DFT results

- hexagonal diyttrium dioxide sulfide, Zr incorporated on the Y sublattice (Zr_Y): r²SCAN with HSE06 band edges transition level above valence band (+1/0) 3.50 eV, transition level below conduction band (+1/0) 0.64 eV